DFT results

Li2ZnGeS4 (space group Pc, No. 7) by r²SCAN shifted to the HSE06 gap => refractive index at long wavelengths 2.15, electronic permittivity 4.63, refractive index at 589 nm 2.23, birefringence at long wavelengths 0.020, birefringence at 589 nm 0.024, Abbe number 21
OsBr6Cl (space group C2/c, No. 15) by r²SCAN+rVV10 => formation energy -0.14 eV per atom
Ni6Sn2P (space group P-62m) by r2SCAN meta-GGA => permittivity at 633 nm (ε1) -5.0, permittivity at 633 nm (ε2) 24
Zr2TaSi2 (space group P4/mbm, No. 127) by r2SCAN meta-GGA => volume 17.6 Å³ per atom
Li3PO4 (space group Pnma, No. 62) by r2SCAN meta-GGA => gap slope with pressure 82.2 meV/GPa, calculated gap slope with log volume -6.27 eV, calculated least direct gap slope with log volume -6.35 eV, hydrostatic bulk modulus 76.3 GPa
Y2RuRh (space group P4/mmm) by r2SCAN meta-GGA => states at the Fermi level 0.44 per eV per atom
Na2InPaTe4 (space group P2/m, No. 10) by r²SCAN+rVV10 => mean Bader basin volume (Na) 10.2 Å³, mean Bader basin volume (In) 23.3 Å³, mean Bader basin volume (Pa) 23.4 Å³, mean Bader basin volume (Te) 46.4 Å³
LaAgZnAl (space group F-43m, No. 216) by r2SCAN meta-GGA => states at the Fermi level 0.35 per eV per atom
C13H13NO3 (space group P-1, No. 2) by HSE06 hybrid DFT => calculated least direct gap 3.73 eV, calculated band gap with spin-orbit coupling 3.73 eV
K3Cr2Cl9 (space group P6_3/m, No. 176) by r²SCAN+U+rVV10 => formation energy -1.81 eV per atom; vs expt.: K3Cr2Cl9 (phase not stated): formation enthalpy -568 kcal/mol
Al2CO (space group I-42d, No. 122) by r2SCAN meta-GGA => bulk modulus 167 GPa
TaVRuAl (space group F-43m, No. 216) by r2SCAN meta-GGA => magnetisation 0.58 T, spin polarisation at Fermi level -22 %